compound; symmetry; case; method; volume per atom [A^3/atom]
Cd₄MgS₂Se₃; R3m, no. 160; uniaxially strained by -1.5% along [0001]; LDA; 26